Calculated properties

At the r2SCAN+rVV10 level, C16H11N3PtS4 (P-1) shows an electrons per atom (filled shells, Pt 5d) of 8.5, a band centre from the valence band top (filled shells, Pt 5d) of -3.02 eV, an electrons per atom (filled shells, C 2p) of 2.6, a band centre from the valence band top (filled shells, C 2p) of -5.98 eV, an electrons per atom (filled shells, N 2p) of 3.3 and a band centre from the valence band top (filled shells, N 2p) of -5.78 eV.
At the r2SCAN shifted to the HSE06 gap level, CuK₂O₁₀Si₄ (P2₁/m) shows an onset of direct absorption at 1 per μm of 4.65 eV, a theoretical onset above band gap of 0.01 eV, an onset of direct absorption at 10 per μm of 6.06 eV, a direct absorption at 589 nm of 0.00 per μm and an efficiency of an ideal solar cell 0.5 μm thick by direct absorption of 0.0 %.
According to r²SCAN, GeN₂Sr (C2/c) has a distance to the next valence band of 0.00 eV.
At the r²SCAN level, LiPa2PuS4 (P2/m) shows a states at the Fermi level of 0.49 per eV per atom.